Calculated properties

According to HISS, a regular In-O bond near the amorphous Al$_{2}$O$_{3}$/bixbyite In$_{2}$O$_{3}$(001) interface (0.6 Å into the bixbyite In2O3 from interface 2, total charge 0, reaction: In-O + H2O → In-OH + H-O) (remark: one path at one site in one model; not checked against measurements) has a transition-state energy relative to the isolated neutral site and gas-phase H$_{2}$O of 1.22 eV and a ΔE$_{FS}$ vs. neutral site + H$_{2}$O(g) of 0.91 eV.